Simulation summary

crystal; symmetry; case; functional; remark; result
α-cristobalite SiO2(101) surface with 2.4 OSi(CH3)3 and 2.4 OH groups per nm²; -; "surface O atom (bonded to Si, and to Hf of the adsorbate; 3.3 Å below the adsorbate-free surface's top heavy atom) beside the adsorbed product of the step O-H* + HfCl4 → O-HfCl3* + HCl, adsorption density 0.61 nm⁻²"; r2SCAN on r2SCAN+rVV10 geometries; "one of several forms of this termination; the product may have lower forms"; "ground-state Bader charge of O -1.40 e; atoms-in-molecules (AIM) charge on O with the core vacancy present and its charge counted -0.81 e"
In2O3 with an amorphous structure; -; "O atom (neighbours In at 2.16 Å (which has 5 O), In at 2.16 Å (5 O), In at 2.23 Å (5 O), In at 2.28 Å (5 O); 2.29 Å from the defect) at an O vacancy (charge +2; the missing O was bonded to 4 In; nearest metals In at 2.2 Å, In at 2.4 Å, In at 2.4 Å, In at 2.7 Å and In at 4.0 Å), broadening of 1 eV, energy axis shifted so the ZnO peak matches experiment"; r2SCAN with a full core hole; "such values missed their lab check; a learned potential made the glass"; "oxygen K-edge photoabsorption onset (defined by σ reaching 0.25 Mb) 531.65 eV; O K-edge absorption centroid position in the 528–548 eV window 538.25 eV; energy position of peak 1 of 2 in the O K-edge X-ray absorption near-edge structure 533.6 eV; O K-edge XAS peak position (peak 2 of 2) 539.3 eV"
the reaction MoO2Cl2* → MoO2Cl* + Cl* on Mo(321); -; -; rev-vdW-DF2; "this method missed its lab check; it probably has a faster way to split; no saddle, as the path falls straight to the products"; "barrier along the proposed path, relative to the adsorbed reactant 0.20 eV; top of the proposed energy profile, with the gas-phase reactant as the zero of energy -5.97 eV"
tetragonal-phase (P4mm) PbTiO3(001) with VO2-terminated SrVO3(001) top and bottom contacts shorted together; -; 17 cation planes thick, ending in PbO, cubic perovskite SrVO3 strained to fit the film, abrupt single-domain model, at the interface that the polarization points away from; r2SCAN+rVV10; not checked against measurements; "number of contacts per unit area between film Pb and electrode Sr atoms 6.6 per nm²; length of the shortest contact between lead in the film and strontium in the electrode 3.99 Å; average Pb(film)–Sr(electrode) bond length 3.99 Å"
Ga-Ta co-doped m-HfO2 (P21/c), 12.5 cat% Ga and 12.5 cat% Ta; -; σ = 0, single SQS configuration, Hf24Ga4Ta4O64; PBEsol; not checked against measurements; total energy relative to the ferroelectric orthorhombic phase (Pca21) -60.9 meV per formula unit
hydroxylated β-Ga2O3(010) with 5.8 terminal and 5.8 bridging OH/nm²; -; reaction O-H* + MgCp2 → O-Mg(C5H5)* + CpH (first ligand exchange), 1.37 nm² simulation cell; rev-vdW-DF2//r2SCAN+rVV10; "r2SCAN+rVV10 missed its lab check on barriers; a higher saddle may lie on the way"; "surface reaction barrier from the adsorbed reactant, E_act 0.20 eV; ETS relative to separated reactants -1.22 eV; Eb,rev referenced to the adsorbed products 0.62 eV; max(Ej − Ei) over all states i and later states j of the reaction path, including the desorbed state 0.59 eV"
monoclinic hafnium oxide; -; substitutional Ta on the Hf site (TaHf), charge -1, spin 1, about C1 symmetry, nucleus: Ta with 7 O at 2.10 to 2.26 Å, part of the defect and with the most spin; HSE06; -; "Voronoi atomic spin population ρ 1.278 electrons; net s-electron spin within the atom's projector augmented-wave sphere 0.130 electrons; Np↑ − Np↓ in the atom's PAW sphere 0.003 electrons; integrated d spin density inside the atomic PAW sphere 1.226 electrons; f-electron spin density integrated over the atomic PAW sphere 0.002 electrons"
MAX-phase Mo2GaC; -; -; r2SCAN + Boltzmann transport with electron-phonon scattering; this method missed its lab check; "electron-phonon resistivity at 295 K along [100] 25.1 uOhm cm; ρc(295 K), phonon-limited 74.3 uOhm cm; 295 K lattice-scattering resistivity ρph (harmonic mean over the three principal axes) 32.2 uOhm cm; carrier mean free path of the electrons at 295 K, as the ρλ product over the electron-phonon resistivity 2.78 nm"
gas-phase dissociative electron attachment e⁻ + GaF3(NCMe) → GaF2(NCMe)⁻ (as loosely held pieces) + F; -; NCMe: acetonitrile; r2SCAN-D4//ωB97X-D3(BJ); not checked against measurements; 0 K thermochemical threshold energy 2.80 eV
yttrium rhodium silicide (YRh2Si2); I4/mmm, no. 139; geometry optimized at the r²SCAN level; PBEsol + Boltzmann transport with a constant mean free path; not checked against measurements; "transverse orbital magnetoresistance Δρ/ρ at Bλ = 100 T nm (averaged over three axes) 1.0 %; transverse orbital magnetoresistance Δρ/ρ at Bλ = 1000 T nm (averaged over three axes) 23 %; longitudinal orbital MR ratio [ρ(B) − ρ(0)]/ρ(0) at Bℓ = 100 T nm, three-axis mean 0.46 %; longitudinal orbital MR ratio [ρ(B) − ρ(0)]/ρ(0) at Bℓ = 1000 T nm, three-axis mean 13 %"
the gas-phase addition MoO2(acac)2 + H2 → Mo(acac)2(OH)2; -; acac: acetylacetonate; r2SCAN-D4//ωB97X-D3(BJ); not checked against measurements; ΔH‡ (298 K, singlet path, vs. separated reactants) 163.3 kJ/mol
c-boron nitride; -; Mo at an interstitial site (Mo(i)); r2SCAN with HSE06 band edges; "a lower state may be missing; not converged with the cell's size; less sure for a partly filled d or f shell; an unsure finite-size correction; the host's gap may be too narrow"; "(2+/+) defect level above the top of the valence band 1.93 eV; (2+/+) defect level below the bottom of the conduction band 3.86 eV"
gaseous Ni(OH)2; -; name: dihydroxonickel; ωB97M-V//ωB97X-D3(BJ); -; "ΔE for cation relaxation from the neutral equilibrium structure -0.31 eV; energy of the relaxed anion relative to the anion at the neutral geometry -0.23 eV"
3-atom Pt cluster on the unpassivated (001) surface of β-Mo2N-type tetragonal W2N; -; lowest-energy 3D or upright configuration; PBEsol; the surface is metastable, as it has a lower form; "min. d(Pt–Pt), intracluster 2.47 Å; d_min to surface N 2.13 Å; net Bader charge of the cluster -0.83 e; net Hirshfeld spin moment of the cluster 0.0 Bohr magnetons; adhesion energy from a single-point free-cluster reference at the supported geometry (positive if bound) 8.28 eV"
amorphous multicomponent oxide with In, Ga and Zn cations in a mole ratio of 1:2:1; -; "Ga atom (with a share of the trapped electrons; neighbours O at 1.85, 1.87 and 1.95 Å; nearest metal In at 2.56 Å; 1.63 Å from the defect) at an O vacancy (charge 0; the missing O was bonded to 1 In, 2 Ga and 1 Zn; nearest metals Ga at 1.6 Å, In at 1.7 Å, Ga at 2.1 Å, Zn at 2.5 Å and Zn at 3.6 Å)"; r²SCAN; "such values missed their lab check; a learned potential made the glass"; "C_Q(⁷¹Ga) 25.8 MHz; EFG asymmetry parameter η 0.54"
reaction Ru(C6H6)* + O* → Ru* + cyclo[CH(O)CHCHCHCHCH]* on Ru(10-15); -; -; harmonic transition-state theory on optB88-vdW//rev-vdW-DF2; "the same calculation in rev-vdW-DF2 missed its lab check on barriers; the saddle is only one stage's, and another may be higher; DFT didn't follow the whole path"; "log₁₀(k1/s⁻¹), forward step, per site with θ = 1 for each adsorbed reactant, T = 200 °C -12.3; log₁₀(k1/s⁻¹), forward step, per site with θ = 1 for each adsorbed reactant, T = 300 °C -8.1; log₁₀(k1/s⁻¹), forward step, per site with θ = 1 for each adsorbed reactant, T = 400 °C -5.1; log10 of the backward rate constant in site⁻¹ s⁻¹ at 300 °C and unit coverages 6.9"
InGaZnO4 with an amorphous structure; -; "O atom (neighbours Ga at 1.86 Å (which has 4 O), Zn at 1.91 Å (4 O), Zn at 1.97 Å (4 O); 2.43 Å from the defect) at interstitial H (charge 0; as H on metal; nearest metals Zn at 1.8 Å, Zn at 2.7 Å, Ga at 3.0 Å, Ga at 3.3 Å and Ga at 3.3 Å)"; HSE06 on r2SCAN geometries; "a learned potential made the glass; this form is never the stable one in HSE06"; "¹⁷O a_iso -52.3 MHz; principal ¹⁷O HFCC (smallest in magnitude) -34.3 MHz; intermediate-magnitude principal value of the ¹⁷O hyperfine tensor -35.0 MHz; principal value of A(¹⁷O) with the largest magnitude -87.5 MHz"
asymmetric 61.9° grain boundary (1 -5 5)/(-7 -1 1) (Σ17) in fcc Al; -; -; r2SCAN + Landauer transport; this method missed its lab check; "AR 0.373 fΩ m²; mean electron reflectance with the (1 -5 5) grain as the incident side 32.4 %; mean electron reflectance with the (-7 -1 1) grain as the incident side 36.6 %; specific Landauer conductance (per unit area) 0.9256 ×10¹⁵ S/m²"
splitting of chemisorbed SiHCl2 into adsorbed SiHCl and a chlorine adatom on Si-terminated CoSi2(111); -; -; r2SCAN+rVV10//rev-vdW-DF2; not checked against measurements; ΔEr (each adsorbed species calculated separately) -0.20 eV
gas-phase reaction Al(C2H5)Br2 → AlHBr2 + C2H4; -; -; transition-state theory on CCSD(T)//PBE0-D3(BJ) with Lindemann falloff; the same calculation in ωB97M-V missed its lab check on main-group rates; log10 k(T, p) in s⁻¹ for T = 300 °C, p = 100 Pa, bath gas N2 -1.8
the gas-phase dissociative electron attachment e⁻ + SiCl2(NiPr2) → SiCl2⁻ + NiPr2; -; -; B2GP-PLYP-D3(BJ)//ωB97X-D3(BJ); not checked against measurements; 0 K thermochemical threshold energy 1.10 eV
amorphous Si3N4 with 4.3 NH2 and 4.3 NH per nm²; -; reaction N-H* + Ru(EtCp)(NC4H4) → N-Ru(NC4H4)* + EtCpH (Ru(EtCp)(NC4H4) = (ethylcyclopentadienyl)(pyrrolyl)ruthenium), 1.16 nm² cell; HSE06-D3(BJ)//r2SCAN+rVV10; "not checked against measurements; its edge-sharing tetrahedra may be unusually reactive; one patch of a glass that a learned potential made; the slab has a lower form"; reaction energy to the adsorbed products, relative to the separated reactants 0.91 eV
the reaction Ti(NH)F2* → TiF2* + NH* on N/Ti-terminated TiN(100); -; -; harmonic transition-state theory on optB88-vdW//rev-vdW-DF2; "the same calculation in rev-vdW-DF2 missed its lab check on barriers; the barrier may be too low, as DFT didn't follow the whole path"; "log10 of the forward rate constant in s⁻¹ at 200 °C -13.4; log10 of the forward rate constant in s⁻¹ at 300 °C -9.0; log10 of the forward rate constant in s⁻¹ at 400 °C -5.8; log10 of the backward rate constant in site⁻¹ s⁻¹ at 300 °C and unit coverages 5.7"
amorphous multicomponent oxide with In, Ga and Zn cations in a mole ratio of 4:2:3; -; "O atom (bonded to 1 In, 2 Ga and 1 Zn; 3.58 Å from the defect) at interstitial H (charge +1; as a hydroxyl; nearest metals Zn at 2.3 Å, Zn at 2.4 Å, Zn at 2.8 Å, In at 2.9 Å and Zn at 2.9 Å)"; LAK on r2SCAN geometries; "such values missed their lab check; a learned potential made the glass; the sign means little, as η is near 1"; oxygen-17 quadrupolar coupling C_Q -2.28 MHz
180° wall between polar domains on the (11-20) plane of wurtzite Al0.917Gd0.083N; -; armchair inversion domain boundary, single random configuration of 240 sites; r2SCAN on r2SCAN+rVV10 geometries; not checked against measurements; "domain wall energy per unit area 233 mJ/m²; average activation energy per unit wall area for moving a flat domain wall by one step 277 mJ/m²"
the aqueous reaction CH3C(O)OOH + GeH2F(GeH3) → CH3COOH + GeHF(OH)(GeH3); -; undissociated molecules at 1 mol/L in pure water, no explicit solvent; DLPNO-CCSD(T)/CBS//B3LYP-D4 plus ωB97M-V/SMD solvation; checked against only a few measurements; reaction free energy at 25 °C -386.6 kJ/mol
Al(C2H5)F* ⟶ Al(C2H5)* + F* at the Al-terminated (110) facet of γ-phase TiAl; -; -; r2SCAN+rVV10//rev-vdW-DF2; "the same calculation in rev-vdW-DF2 missed its lab check; the slab's lower magnetic state isn't used"; forward barrier Ea,fwd, referenced to the adsorbed reactant 0.52 eV
Si2H6 adsorbed on a freestanding MoS2 monolayer with one S vacancy per 16 top-layer S sites; -; molecularly adsorbed at 0.72 per nm²; ωB97M-V//r2SCAN+rVV10; "not checked against measurements; at best metastable, as a reacted form is lower in r2SCAN+rVV10"; adsorption energy (negative if bound) -0.44 eV
interstitial H near the interface of monoclinic HfO2(001) on amorphous SiO2; -; 5.6 Å into the monoclinic HfO2 from interface 2, bonded to 1 O at charge +1, bonded to 3 Hf at charge -1, Fermi level at the VBM of monoclinic HfO2, against H2 molecules; HSE06; "one site in one model; the H stays a proton, with its electrons on the stack's own atoms; not checked against measurements"; ΔEf, charge state 0 2.69 eV
splitting of chemisorbed CH2CH into adsorbed C2H2 and a hydrogen adatom on Al-terminated RuAl(100); -; -; r2SCAN+rVV10//rev-vdW-DF2; the same calculation in rev-vdW-DF2 missed its lab check; forward barrier Ea,fwd, referenced to the adsorbed reactant 1.27 eV
C vacancy near the interface of SiO2 on 4H-SiC(1-100); -; distance to interface 1: 5.6 Å, within 4H-SiC, site coordination: 4 Si; r²SCAN; "one site in one model; the same calculation in HSE06 missed its lab check"; "Et − Ev (+2/+1), 4H-SiC 1.08 eV; Et − Ev (+1/0), 4H-SiC 1.41 eV"
an SnS-type monolayer of SnTe; -; at +4% strain along the zigzag axis with the other axis held, relaxed from a polar start; LDA; "not checked against measurements; the polar form is unstable; another form is lower than the polar one"; "armchair 2D stress σac (positive = tensile) 0.94 N/m; 2D stress in the zigzag direction (tensile positive) 1.84 N/m"